Computed values

PtTi electrode on a-HfO₂ | r²SCAN (remark: a learned potential made the glass) | vacuum work function of the separated metal slab: 3.56 eV | unrelaxed interfacial separation energy per unit area: 3.46 J/m^2
PtW on amorphous ZrO2 | r²SCAN (remark: a learned potential made the glass) | vacuum work function of the separated metal slab: 4.69 eV | unrelaxed interfacial separation energy per unit area: 2.42 J/m^2
Ru electrode on a-Al₂O₃ | r²SCAN (remark: a learned potential made the glass) | vacuum work function of the separated metal slab: 4.49 eV | unrelaxed interfacial separation energy per unit area: 1.60 J/m^2
AlRh electrode on a-HfO₂ | r²SCAN (remark: a learned potential made the glass) | vacuum work function of the separated metal slab: 4.27 eV | unrelaxed interfacial separation energy per unit area: 1.95 J/m^2
Ca electrode on a-HfSiO₄ | r²SCAN (remark: a learned potential made the glass) | vacuum work function of the separated metal slab: 2.74 eV
Ca₃Au electrode on a-HfO₂ | r²SCAN (remark: a learned potential made the glass) | vacuum work function of the separated metal slab: 2.81 eV
Pt₃Si electrode on a-ZrO₂ | r²SCAN (remark: a learned potential made the glass) | vacuum work function of the separated metal slab: 5.17 eV | unrelaxed interfacial separation energy per unit area: 1.46 J/m^2
Ta electrode on a-Al₂O₃ | r²SCAN (remark: a learned potential made the glass) | vacuum work function of the separated metal slab: 3.93 eV | unrelaxed interfacial separation energy per unit area: 3.14 J/m^2
HfSi₃ electrode on a-ZrO₂ | r²SCAN (remark: a learned potential made the glass) | vacuum work function of the separated metal slab: 4.31 eV | unrelaxed interfacial separation energy per unit area: 1.76 J/m^2
IrV electrode on a-Al₂O₃ | r²SCAN (remark: a learned potential made the glass) | vacuum work function of the separated metal slab: 4.20 eV | unrelaxed interfacial separation energy per unit area: 2.49 J/m^2
Au₃Tl electrode on a-ZrO₂ | r²SCAN (remark: a learned potential made the glass) | vacuum work function of the separated metal slab: 4.00 eV | unrelaxed interfacial separation energy per unit area: 0.478 J/m^2
Pd₃Ta electrode on a-HfO₂ | r²SCAN (remark: a learned potential made the glass) | vacuum work function of the separated metal slab: 4.49 eV | unrelaxed interfacial separation energy per unit area: 1.39 J/m^2
MoTa electrode on a-HfO₂ | r²SCAN (remark: a learned potential made the glass) | vacuum work function of the separated metal slab: 4.04 eV | unrelaxed interfacial separation energy per unit area: 2.98 J/m^2
Cd electrode on a-HfSiO₄ | r²SCAN (remark: a learned potential made the glass) | vacuum work function of the separated metal slab: 3.83 eV | unrelaxed interfacial separation energy per unit area: 0.290 J/m^2
Re₃Hf electrode on a-Al₂O₃ | r²SCAN (remark: a learned potential made the glass) | vacuum work function of the separated metal slab: 3.64 eV | unrelaxed interfacial separation energy per unit area: 3.04 J/m^2
Os₃Al electrode on a-ZrO₂ | r²SCAN (remark: a learned potential made the glass) | vacuum work function of the separated metal slab: 4.48 eV | unrelaxed interfacial separation energy per unit area: 2.60 J/m^2
Al₃Ca electrode on a-Al₂O₃ | r²SCAN (remark: a learned potential made the glass) | vacuum work function of the separated metal slab: 2.69 eV | unrelaxed interfacial separation energy per unit area: 1.60 J/m^2
Pt₃Ir electrode on a-ZrO₂ | r²SCAN (remark: a learned potential made the glass) | vacuum work function of the separated metal slab: 5.33 eV | unrelaxed interfacial separation energy per unit area: 1.57 J/m^2
Ir₃Ta electrode on a-HfO₂ | r²SCAN (remark: a learned potential made the glass) | vacuum work function of the separated metal slab: 4.59 eV | unrelaxed interfacial separation energy per unit area: 2.48 J/m^2
Sr electrode on a-HfO₂ | r²SCAN (remark: a learned potential made the glass) | vacuum work function of the separated metal slab: 2.54 eV
PtTa electrode on a-Al₂O₃ | r²SCAN (remark: a learned potential made the glass) | vacuum work function of the separated metal slab: 4.35 eV | unrelaxed interfacial separation energy per unit area: 2.45 J/m^2
Pt₃Si electrode on a-HfO₂ | r²SCAN (remark: a learned potential made the glass) | vacuum work function of the separated metal slab: 5.17 eV | unrelaxed interfacial separation energy per unit area: 1.39 J/m^2
BaMg electrode on a-HfSiO₄ | r²SCAN (remark: a learned potential made the glass) | vacuum work function of the separated metal slab: 2.35 eV
Mg₃Al electrode on a-HfSiO₄ | r²SCAN (remark: a learned potential made the glass) | vacuum work function of the separated metal slab: 3.50 eV